First-principles data

| formula | system | functional | remark | result |
|---|---|---|---|---|
| MoF5* + SiH3* → MoF4* + SiH3F* on Mo(110) | - | harmonic transition-state theory on r2SCAN+rVV10//rev-vdW-DF2 | the same calculation in rev-vdW-DF2 missed its lab check on barriers; the path may rise further; only an estimate, as no saddle converged | lg(kf/s⁻¹) at 200 °C, site-normalised, unit coverages 6.6; lg(kf/s⁻¹) at 300 °C, site-normalised, unit coverages 7.5; lg(kf/s⁻¹) at 400 °C, site-normalised, unit coverages 8.0; lg(k_rev/s⁻¹) at 300 °C, site-normalised, unit coverages 1.2 |
| reaction Me-amd* → CH3NC(CH3)NCH2* + H* on Ru(0001) | Me-amd: N,N'-dimethylacetamidinate | harmonic transition-state theory on rev-vdW-DF2 | this method missed its lab check on barriers | log10 of the forward rate constant in s⁻¹ at 200 °C 10.0; log10 of the forward rate constant in s⁻¹ at 300 °C 10.6; log10 of the forward rate constant in s⁻¹ at 400 °C 11.1; lg(k_rev/s⁻¹) at 300 °C, site-normalised, unit coverages 5.9 |